With DFT-r2SCAN, we obtain for MnFe₁₅ [No. 221] (remark: doubtful) a formation enthalpy of 0.03 eV atom⁻¹. Calculations on a two-dimensional crystal of zirconium nitride iodide (ZrNI) (fixed UNI cell) with DFT-r2SCAN yield a theoretical band gap of 1.86 eV. Calculations on NaAgS [No. 67] with DFT-HSE06 yield a theoretical minimum direct band gap of 3.525 eV. With HSE06+D3, we obtain for CHN5O3 [Cc] a theoretical band gap of 4.85 eV. Calculations on Ti₄AlN₃ MAX phase ((101̄0) biaxial strain, ε∥ = +3%, ε⊥ = 0) with GFN1-xTB (tight binding) yield a strain energy Es of 21.97 meV per atom and a direction-averaged in-plane stress σip (positive for tension) of 10.51 GPa. Calculations on Ga₃AlPAs₃ [No. 156] (+1% equibiaxial strain in (101̄0)) with DFT-PBEsol yield a mh* (harmonic average over directions) of 0.146 m_0, a strain energy Es of 2.006 meV per atom and a direction-averaged in-plane stress σip (positive for tension) of 1.534 GPa. With r²SCAN+D4, we obtain for C₁₁H₂₄Cl₆Ga₂Te₂ [No. 2] (under 1 GPa pressure) a cell volume per atom of 12.0 A^3/atom. With rev-vdW-DF2, we obtain for hafnium ditelluride (HfTe₂) [No. 186] a formation enthalpy of -0.81 eV atom⁻¹. With HSE06+D3(BJ), we obtain for C₃₁H₁₉N₃ [No. 9] (under 1.5 GPa pressure) a theoretical band gap of 2.98 eV. With SevenNet-l3i5 (machine-learned potential), we obtain for KNp₂S₆ [No. 71] a polycrystalline shear modulus in the Voigt-Reuss-Hill approximation of 14.64 GPa, a Young's modulus E in the Hill approximation of 35.45 GPa, a Poisson's ratio from the Hill-averaged bulk and shear moduli of 0.210, an isotropic aggregate VP of 2.710 km/s, a S-wave velocity of the polycrystalline material of 1.641 km/s and a Debye temperature derived from elastic moduli of 187.4 K. With DFT-PBEsol, we obtain for Sr₄PBiS [No. 107] (under 3 GPa pressure) a cell volume per atom of 31.8 A^3/atom. With DFT-r2SCAN, we obtain for NaRuBiSbO₆ [No. 146] (-1.2% equibiaxial strain in (0001)) a unit-cell edge length a of 5.365 Å, a c lattice constant of 15.66 Å, a volumetric mass density of 7.031 g/cm³, a nearest-neighbor distance averaged over all atoms of 2.062 Å, a min. Na–1NN distance of 2.242 Å and a largest Na–ligand distance in the first coordination shell of 2.242 Å.